Computed values

α-cristobalite SiO₂(101) surface with 4.9 single silanol groups per nm², band of the Si-O stretch of OH bonded to Ir and Si (one mode per cell) at the reacting site after the step O-H* + Ir(EtCp)(cod) → O-Ir(cod)* + EtCpH (cod = 1,5-cyclooctadiene), 1.6 nm² per periodic cell | r2SCAN+rVV10 (remark: such values missed their lab check in r2SCAN+rVV10; the product may have lower forms) | harmonic wavenumber: 850 cm-1